MgBe4O5 [Cmc21, #36]
functional: r²SCAN+U
mass density: 3.12 g cm⁻³

Cu2Fe2WS5 [Cmcm]
functional: r²SCAN+rVV10
mass density: 5.92 g cm⁻³
decomposition energy ΔEd (compound minus competing phases): 238 meV per atom
cohesive energy: 4.55 eV per atom
DOS(EF): 0.36 per eV per atom

Co3Si [Cmcm, #63]
functional: GGA-PBEsol
mass density: 8.23 g cm⁻³
decomposition energy ΔEd (compound minus competing phases): 10 meV per atom
DOS(EF): 0.49 per eV per atom

tetragonal Mn2NiGa [I-4m2]
functional: r²SCAN
mass density: 7.64 g cm⁻³
decomposition energy ΔEd (compound minus competing phases): 17 meV per atom
DOS(EF): 0.64 per eV per atom

SrAu5Al2As [I4mm]
functional: r²SCAN
mass density: 11.34 g cm⁻³
decomposition energy ΔEd (compound minus competing phases): 101 meV per atom
cohesive energy: 3.69 eV per atom
DOS(EF): 0.25 per eV per atom

Cu2MoO4F2 [Pbcn, #60]
functional: r²SCAN
mass density: 5.51 g cm⁻³
cohesive energy: 4.65 eV per atom

CuNbO4 [P21/c, #14]
functional: r²SCAN
mass density: 5.51 g cm⁻³
decomposition energy ΔEd (compound minus competing phases): 146 meV per atom
cohesive energy: 5.42 eV per atom

La2SnO5 [Pnma, #62]
functional: r²SCAN+rVV10
mass density: 6.10 g cm⁻³
decomposition energy ΔEd (compound minus competing phases): 63 meV per atom
cohesive energy: 6.36 eV per atom

In3WN5 [P63/mmc, #194]
functional: r²SCAN
mass density: 7.17 g cm⁻³
decomposition energy ΔEd (compound minus competing phases): 285 meV per atom
cohesive energy: 4.28 eV per atom

manganese disulfide [P21/m, #11]
functional: vdW-DF3-opt2
mass density: 4.00 g cm⁻³
decomposition energy ΔEd (compound minus competing phases): 36 meV per atom
DOS(EF): 0.25 per eV per atom
experiment: MnS2 (hauerite, Pa-3): density = 3.444 g/cm³ (calculated from cell, X-ray)

BaVO3 [I4/mcm, #140]
functional: r²SCAN+U
mass density: 6.31 g cm⁻³
decomposition energy ΔEd (compound minus competing phases): 73 meV per atom

Sr2ZnSeO6 [Fm-3m, #225]
functional: r²SCAN
mass density: 5.96 g cm⁻³
decomposition energy ΔEd (compound minus competing phases): 49 meV per atom
cohesive energy: 4.46 eV per atom

Sc2Si [I4/mmm]
functional: r²SCAN
mass density: 3.21 g cm⁻³
decomposition energy ΔEd (compound minus competing phases): 70 meV per atom
cohesive energy: 4.89 eV per atom
DOS(EF): 0.73 per eV per atom

LaCuAl3 [I4mm, #107]
functional: r²SCAN
mass density: 4.80 g cm⁻³
decomposition energy ΔEd (compound minus competing phases): -31 meV per atom
cohesive energy: 4.23 eV per atom
DOS(EF): 0.27 per eV per atom

Bi2CuInO6 [C2/m]
functional: r²SCAN+rVV10
mass density: 8.54 g cm⁻³
decomposition energy ΔEd (compound minus competing phases): 161 meV per atom
cohesive energy: 4.08 eV per atom

Lu2ZrO5 [P21/c, #14]
functional: r²SCAN
mass density: 8.35 g cm⁻³
decomposition energy ΔEd (compound minus competing phases): 13 meV per atom
cohesive energy: 7.39 eV per atom

SrAg2SnO4 [Pbcm, #57]
functional: r²SCAN
mass density: 6.11 g cm⁻³
decomposition energy ΔEd (compound minus competing phases): 48 meV per atom
cohesive energy: 4.33 eV per atom

Cr2O(SO4)2 [C2/c, #15]
functional: r²SCAN+U
mass density: 3.44 g cm⁻³
decomposition energy ΔEd (compound minus competing phases): 171 meV per atom

NaCoMn2S4 [Pmn21, #31]
functional: r²SCAN
mass density: 3.08 g cm⁻³
decomposition energy ΔEd (compound minus competing phases): 75 meV per atom
cohesive energy: 3.92 eV per atom

TiP3N6 [P21/c, #14]
functional: r²SCAN+rVV10
mass density: 3.55 g cm⁻³
decomposition energy ΔEd (compound minus competing phases): 20 meV per atom
cohesive energy: 5.22 eV per atom

LiMoO2 [R-3m, #166]
functional: r²SCAN+U
mass density: 5.53 g cm⁻³
decomposition energy ΔEd (compound minus competing phases): -32 meV per atom

LiCa2CuSeS2 [R3m, #160]
functional: r²SCAN
mass density: 3.47 g cm⁻³
decomposition energy ΔEd (compound minus competing phases): 18 meV per atom
cohesive energy: 4.31 eV per atom

TiGaSn [Cmmm, #65], no spin
functional: r²SCAN
mass density: 6.46 g cm⁻³
cohesive energy: 3.68 eV per atom
DOS(EF): 0.692 per eV per atom

Zn4TiO5 [P-1, #2]
functional: r²SCAN+U
mass density: 5.64 g cm⁻³
decomposition energy ΔEd (compound minus competing phases): 87 meV per atom
DOS(EF): 0.04 per eV per atom